According to MACE-MPA-0 (machine-learned potential), Co<sub>2</sub>FeMnNi<sub>4</sub> (Pmm2, #25) (uniaxial strain ∥ [100]: +1%) has an atomic volume of 11.4 Å3/atom.